Computed values

* B3PN2 in Cmc21: DFT-PBEsol (remark: doubtful: it includes the strain energy of another functional's geometry) energy of mixing from BN and BP in the P63mc structure 381.7 meV/atom